Sr3Al2(SeO3)6 in R-3c
functional: r2SCAN
energy offset between the first and second valence bands: 0.00 eV

tetragonal Bi₂Hf₃Pt₄Sb₂ in I4̄2m, #121
functional: r2SCAN
energy offset between the first and second valence bands: 0.29 eV

RbAgPdCl6 in P312
functional: r2SCAN+rVV10
energy offset between the first and second valence bands: 0.00 eV

trigonal As₂Li₂Th in P3̄m1, #164
functional: r2SCAN
energy offset between the first and second valence bands: 0.00 eV

K₂O₁₂S₃Zn₂ langbeinite
functional: r2SCAN
energy offset between the first and second valence bands: 0.00 eV

SrCaLaSbO6 in P-1
functional: r2SCAN
energy offset between the first and second valence bands: 0.04 eV

Cs2Hg3Br8 in C2/m
functional: r2SCAN+rVV10
energy offset between the first and second valence bands: 0.03 eV

monoclinic Ca₂GaNbO₆ in P2₁/c, #14
functional: r2SCAN
energy offset between the first and second valence bands: 0.00 eV

cubic AlCoMnNb in F4̄3m, #216
functional: r2SCAN
energy offset between the first and second valence bands: 0.00 eV

LiZrPtTl in F-43m
functional: r2SCAN
energy offset between the first and second valence bands: 0.00 eV

Bi3TeCl7 in P3m1
functional: r2SCAN+rVV10
energy offset between the first and second valence bands: 0.19 eV

orthorhombic La₂S₅Ti in Pnma, #62
functional: r2SCAN
energy offset between the first and second valence bands: 0.20 eV

monoclinic BaCF in C2/m, #12
functional: r2SCAN
energy offset between the first and second valence bands: 0.71 eV

tetragonal Br₂Cl₂Rb₂Sn in I4/mmm, #139
functional: r2SCAN+rVV10
energy offset between the first and second valence bands: 2.44 eV

monoclinic C₃H₁₆N₂O₈P₂ in C2/c, #15
functional: r2SCAN+rVV10
energy offset between the first and second valence bands: 0.00 eV

C18H26N4O10S2 in P-1
functional: r2SCAN+rVV10
energy offset between the first and second valence bands: 0.06 eV

Li3Y3HfS8 in R-3m
functional: r2SCAN
energy offset between the first and second valence bands: 0.05 eV

monoclinic C₁₅H₁₁N₃O₄S in P2₁, #4
functional: r2SCAN+rVV10
energy offset between the first and second valence bands: 0.00 eV

monoclinic Br₅KNa₄ in C2/m, #12
functional: r2SCAN+rVV10
energy offset between the first and second valence bands: 0.00 eV

hexagonal CaOSZn in P6₃mc, #186
functional: r2SCAN
energy offset between the first and second valence bands: 0.00 eV

KBaInF6 in P-31c
functional: r2SCAN
energy offset between the first and second valence bands: 0.00 eV

orthorhombic BaSc₂Se₄ in Cmcm, #63
functional: r2SCAN+rVV10
energy offset between the first and second valence bands: 0.00 eV

monoclinic Na₂O₅Te₂ in C2/c, #15
functional: r2SCAN
energy offset between the first and second valence bands: 0.05 eV

orthorhombic As₄ClCuS₃ in Pbcm, #57
functional: r2SCAN+rVV10
energy offset between the first and second valence bands: 0.01 eV